Formula & Space group & System & Functional & Remark & RPBE energy of NH$_3$ fragments coadsorbed on neighboring sites [eV] \\
\hline
C6 Hf5 Ti1 & C2/m & (131) surface plane & RPBE & on (131), N next to Hf, H to C & -0.14 \\
Ho1 In1 Ni4 & F-43m & (100) surface plane & RPBE & on (100), next to Ho and Ni & -0.92 \\